Compound; System; Method; Bond angle θ(N-H-Fe) [°]
GaN; H(i)-Fe(Ga), charge 0, Cs symmetry, atom: the defect's H, with 1 N and 1 Fe as neighbours; r²SCAN; 180